Compound	Case	Functional	Remark	Result
clean Mo(110) surface	surface Mo atom (bonded to 10 Mo, and to C and O of the adsorbate; 0.1 Å above the adsorbate-free surface's top heavy atom; one of 2 alike) beside intact adsorbed CO, coverage 0.89 per nm²	r2SCAN ΔSCF on r2SCAN+rVV10 geometries	-	EB(Mo 3d5/2) (EF = 0, calibrated to one experimental line) 227.82 eV; Mo 3d5/2 BE shift from the substrate signal -0.08 eV; initial-state contribution to the substrate-referenced molybdenum 3d5/2 binding-energy shift 0.04 eV; relaxation contribution to the Mo 3d5/2 chemical shift with respect to the substrate peak -0.12 eV
monoclinic HfO2(010) between Mo(110) electrodes	Mo atom (bonded to 1 O at 2.07 Å and 9 Mo at 2.57 to 3.18 Å; in the electrode's outer plane) in a stack	PBEsol ΔSCF on r2SCAN geometries	atoms' shifts narrowly missed their lab check; one small model of the interface	EB(Mo 3d5/2) relative to EF, calibrated to one measured peak 228.24 eV; EB(Mo 3d) − mean EB(Mo 3d, electrode interior) 0.05 eV; molybdenum 3d binding energy shift excluding final-state screening, measured from the average line inside the electrode 0.19 eV; final-state effect on the molybdenum 3d binding energy relative to the average inside the electrode -0.14 eV
Si₀.₅Ge₀.₅(100)-p(2×2) (clean, asymmetric-dimer model)	Mo atom (in ClMoO2; bonded to 2 O and Cl, and to Ge of the surface) of reacted MoO2Cl2 (split into ClMoO2 (on Ge and Si) and Cl (on Si)), coverage 0.82 per nm²	HSE06 ΔSCF on r2SCAN+rVV10 geometries	its lab check passed, but had no case like this; one random arrangement of the alloy; its calibration, in a metal, may not carry over; other products may be lower; less sure, as electrons probably drifted into a level that the hole pulls down; less sure for a transition metal in a compound	Mo 3d5/2 XPS peak position on a binding-energy scale zeroed at the adsorbate-free surface's vacuum level and calibrated with one measured line 235.61 eV
α-cristobalite SiO2(101) with 4.9 single silanols per nm²	Mo atom (in Cl3HMo; bonded to H and 3 Cl, and to O of the surface) of the adsorbed product of the step O-MoCl4* + AlHMe2 → O-MoHCl3* + AlMe2Cl (earlier: MoCl5 binds at O-H and loses Cl as HCl), coverage 0.61 per nm²	r2SCAN ΔSCF on r2SCAN+rVV10 geometries	its lab check passed, but had no case like this; its calibration, in a metal, may not carry over; the product may have lower forms; less sure, as electrons probably drifted into a level that the hole pulls down; about the mean of a spin-split line; functionals disagree widely; less sure for a transition metal in a compound	Mo 3d5/2 XPS peak position on a binding-energy scale zeroed at the adsorbate-free surface's vacuum level and calibrated with one measured line 237.97 eV
OH/H-terminated Si(100)-(2×1) (one of each per dimer, all OH on the same side of the dimer row)	Mo atom (in MoO2; bonded to 2 O, and to 2 O of the surface) of the adsorbed product of the step O-H* + O-MoO2Cl* → (O)2MoO2* + HCl (earlier: MoO2Cl2 binds at O-H and loses Cl as HCl), coverage 0.85 per nm²	PBEsol ΔSCF on r2SCAN+rVV10 geometries	its lab check passed, but had no case like this; its calibration, in a metal, may not carry over; the product may have lower forms; less sure, as electrons probably drifted into a level that the hole pulls down; functionals disagree widely; less sure for a transition metal in a compound	Mo 3d5/2 XPS peak position on a binding-energy scale zeroed at the adsorbate-free surface's vacuum level and calibrated with one measured line 235.69 eV
Mo(110)/a-Al₂O₃/Mo(110) stack with 6.2 extra O atoms per nm²	Mo atom (bonded to 9 Mo at 2.59 to 3.14 Å; in the electrode's outer plane) in a stack	r2SCAN ΔSCF	atoms' shifts narrowly missed their lab check; one small model of the interface; the stack has a lower, rebuilt form	EB(Mo 3d5/2) relative to EF, calibrated to one measured peak 227.83 eV; EB(Mo 3d) − mean EB(Mo 3d, electrode interior) -0.24 eV
clean Ru(0001) surface	Mo atom (in ClMoO; bonded to O and Cl, and to 2 Ru of the surface) of reacted MoOCl4 (split into ClMoO (on Ru) and 3 × Cl (on Ru)), coverage 0.99 per nm²	PBEsol ΔSCF on r2SCAN+rVV10 geometries	its lab check passed, but had no case like this; its calibration, in a metal, may not carry over; other products may be lower; less sure for a transition metal in a compound	EB(Mo 3d5/2) (EF = 0, calibrated to one experimental line) 228.51 eV
clean Ir(111) surface	Mo atom (bonded to 2 O and 2 Cl, and to 2 Ir of the surface) of intact adsorbed MoO2Cl2, coverage 0.98 per nm²	r2SCAN ΔSCF on r2SCAN+rVV10 geometries	its lab check passed, but had no case like this; partly dissociated, with a bond stretched by over 18%; its calibration, in a metal, may not carry over; at best metastable, as a reacted form is lower; less sure for a transition metal in a compound	EB(Mo 3d5/2) (EF = 0, calibrated to one experimental line) 229.61 eV
pristine p(2×2)-reconstructed Ge(100) with buckled dimers	Mo atom (in C5MoO5; bonded to 5 C, and to 2 Ge of the surface) of reacted Mo(CO)6 (split into C5MoO5 (on Ge) and CO (on Ge)), coverage 0.78 per nm²	HSE06 ΔSCF on r2SCAN+rVV10 geometries	its lab check passed, but had no case like this; its calibration, in a metal, may not carry over; other products may be lower; less sure for a transition metal in a compound	Mo 3d5/2 XPS peak position on a binding-energy scale zeroed at the adsorbate-free surface's vacuum level and calibrated with one measured line 233.16 eV
amorphous SiO₂ film on a monolayer of MoS₂	mean line of the regular Mo atoms inside the monolayer MoS2 in a stack	HSE06 ΔSCF on HSE06+D3(BJ) geometries	one small model of the interface	core-level Mo 3d5/2 binding energy (from the valence band maximum of monolayer MoS2, calibrated to one measured line) 228.38 eV